## wurtzite-type ZnO with calcium substituted on 4.17% of the cation sites, 0 GPa, Zn46Ca2O48 quasirandom supercell, single configuration
r2SCAN+rVV10 results
crystallographic density: 5.611 g/cm³
ω_eff,⊥ of the polar phonons (⊥ c): 404 cm⁻¹
effective polar phonon frequency parallel to c: 378 cm⁻¹

## amorphous phase of InGaZnO4 (3 K/ps quench), In atom (bonded to 5 O; 3.28 Å from the defect) at an O vacancy (charge +2; the missing O was bonded to 1 Ga and 2 Zn; nearest metals Ga at 2.0 Å, Zn at 2.1 Å, Zn at 2.7 Å, Ga at 3.1 Å and Ga at 3.1 Å)
r2SCAN results
remark: not checked against measurements; a learned potential made the glass; the structure isn't a minimum in HSE06; includes a lasting rearrangement of the glass; without the cell's charged background, about 0.2 eV higher per unit of positive charge; with the core hole its sign may differ
In 1s XPS binding energy shift (initial-state approximation) referenced to the mean of all In sites in the defect-free film: 0.18 eV
defect-induced initial-state shift in the In 1s binding energy of the same atom: 0.15 eV

## clean NiSi(010) (Pnma setting, b the shortest axis), C atom (bonded to H and 2 C, and to Ni of the surface; one of 2 alike) of intact adsorbed benzene, adsorbed at a surface density of 0.89 × 10¹⁴ per cm²
r2SCAN ΔSCF on r2SCAN+rVV10 geometries results
remark: its lab check passed, but had no case like this; the thin slab distorts; the surface is metastable, as it has a lower form
carbon 1s electron binding energy below the Fermi level after calibration against a single experimental peak: 284.47 eV

## molybdenite (MoS2) [#194], C interstitial defect (C_i), at the chemical-potential limit giving the lowest formation energy, Δμ(C) = 0 eV (elemental reference)
r2SCAN+rVV10 with HSE06 band edges results
remark: a lower state may be missing; the defect may not keep this charge in a larger cell; not checked against measurements
formation energy at the VBM for charge state +1: 4.04 eV

## an O vacancy near the interface of amorphous Al2O3 on amorphous InGaZn4O7, 0.1 Å into the amorphous Al2O3 from interface 1, at a site bonded to 2 Al + 2 Zn
HISS results
remark: one site in one model; a metastable level in HSE06; not converged with the cell's size; the same calculation in HSE06 missed its lab check
+1/0 trap level above the valence band edge of amorphous InGaZn4O7: 2.85 eV

## hydroxylated α-Al2O3(0001), with 15.3 bridging OH per nm², surface O atom (bonded to 2 Al, and to Si of the adsorbate; accepting an H bond from O; 0.1 Å above the adsorbate-free surface's top heavy atom) beside the adsorbed product of the step O-H* + Si(OEt)4 → O-Si(OEt)3* + EtOH, coverage 0.73 per nm²
r2SCAN on r2SCAN+rVV10 geometries results
remark: the product may have lower forms
ground-state partial charge on O from Bader analysis: -1.63 e
QTAIM charge of O in the presence of the core hole, including the hole's charge: -0.93 e

## fluorinated beta-Ga2O3(010), 11.6 F/nm², ligand transfer F* + SiCl4 → Cl* + SiFCl3, which hands Cl to a top Ga atom (originally bonded to 3 F and 2 O), lateral cell area of 1.37 nm²
r2SCAN+rVV10 results
remark: this method missed its lab check on barriers; includes a rearrangement after desorption; the surface is metastable, as it has a lower form
overall barrier including desorption (largest rise from any state to a later one): 0.41 eV

## freestanding (101)-oriented ZrO2 thin film 8 cation layers thick, cut from the ferroelectric orthorhombic Pca2_1 phase, spontaneous polarization along c, positive termination gains 1 Cl⁻ and negative termination gains 1 H⁺, both per 37 Å²
r2SCAN on r2SCAN+rVV10 geometries results
remark: not checked against measurements
surface energy σ (mean of both faces, relative to the crystal and free HCl at 0 K): 1.1 J/m2
energy with respect to the bulk monoclinic (P21/c) phase and isolated HCl at 0 K: 372.4 meV per cation
energy of the parent bulk crystal relative to the bulk monoclinic (P21/c) phase: 50.0 meV per cation
E(products) − E(reactants) per pair of charges put on the faces when the bare slab takes up HCl: -3.641 eV